crystal, symmetry, functional, remark, energy of mixing from TiFeS2 and CrFeS2 in the P-3m1 structure [meV/atom]
Fe₂CrTiS₄, "P2/m, monoclinic", RPBE, doubtful: it includes the strain energy of another functional's geometry, -2.014